Calculated properties

Task: estimate the r2SCAN+rVV10 result for UIn2Ba3O9 in P-3m1.
Answer: formation energy -2.90 eV/atom

Task: estimate the DFT (r2SCAN) result for AlGaCuRh in Cmme.
Answer: magnetic moment 0.00 μ_B/atom

Q: What does DFT (r2SCAN) give for AuBaSi in P2_13?
A: The atomic volume is 26.5 Å3/atom.

Task: estimate the r2SCAN+rVV10 result for Cu3TaTe4 in P-43m.
Answer: formation energy -0.29 eV/atom